First-principles data

Formula  Space group  Case  Theory  Result
thoreaulite (Ta2SnO6)  -  -  HSE06  calculated smallest direct gap 3.147 eV; hole effective mass (harmonic mean over directions) 1.134 m0
Co2O3  Ia-3  -  HSE06  calculated smallest direct gap 2.920 eV
B3P2As  Pmm2  -  GGA-PBEsol  calculated smallest direct gap 1.147 eV
SiGe5N8  Pm  +1.8% shear strain between [001] and [010]  HSE06  calculated smallest direct gap 4.228 eV; energy difference ΔE with respect to the unstrained lattice 0.966 meV/atom; shearing stress 1.449 GPa